First-principles data

formula  space group  functional  remark  volume [Å³ per atom]
Hf₃Se₂  #139  r2SCAN+D3(BJ)  -  21.0
Hf₄Zr₄Ir₄Co₃Ni  #215  r²SCAN  not the ground state  17.1
Cs₂Bi₂O₅  #1  MACE-MPA-0 (machine-learned potential)  doubtful: it relaxed to a cell whose proportions differ from the given one's by over 8%  24.3
MgIn2Ga  I-4m2  GGA-PBEsol  -  22.0
Fe₃PdPtNi₂  #2  MACE-MPA-0 (machine-learned potential)  -  13.0
SrCuRhSb₂  #129  GGA-PBEsol  -  21.8
Zr2TiCo2Si3  Cmc21  r²SCAN  -  14.8
Pt4ZnCd2Al  Fmm2  SevenNet-0 (machine-learned potential)  -  16.3
ScMnNi₃Cu₃  #146  PET-OMat-S (machine-learned potential)  -  12.9
Ru4Ni3  C2/m  r2SCAN+rVV10  -  12.2
CoPS₃  #12  r2SCAN+rVV10  -  17.4
Ti₃Co₂Cu₃  #189  r²SCAN  -  13.2
LiSbF₆  #148  r²SCAN  doubtful  12.7
PdCuIn₄  #97  GGA-PBEsol  -  19.5
In₂TeS₄  #87  HSE  -  27.4
Co₂NiPt₇Pd₂  #107  PET-OMat-S (machine-learned potential)  -  14.5
La₂YScO₆  #146  GGA-PBEsol  -  14.8
VCr7  I4/mmm  r2SCAN+rVV10  -  11.4
Ta₄In  #87  GGA-PBEsol  -  18.4
Ca₃ZrPd₄  #123  MACE-MPA-0 (machine-learned potential)  -  21.4
KNaLi4Ag2I8  Cm  GGA-PBEsol  -  36.1
Ag₁₂Al₅Ga  #189  r2SCAN+rVV10  -  16.3
Ti2Te3  C2/m  PET-MAD-S 1.6 (machine-learned potential)  -  25.1
Cs₂MgMnF₆  #123  PBEsol+U  -  15.3
Sr₄IrS₆  #167  GGA-PBEsol  -  23.0
Fe₃GeTe₂  #194  r2SCAN+D3(BJ)  -  19.4
U₂Pt₂Sn  #127  GGA-PBEsol  -  21.2
Cu2InSn  Pmmn  r2SCAN+D3(BJ)  -  18.1
La₂GaTe  #166  MACE-MPA-0 (machine-learned potential)  -  32.8
Pt8Ge  I4/mmm  GGA-PBEsol  -  15.0
Zr₂PdSb₃  #115  PET-OMat-S (machine-learned potential)  -  22.7
Y₃ScIn₄  #123  GGA-PBEsol  -  24.5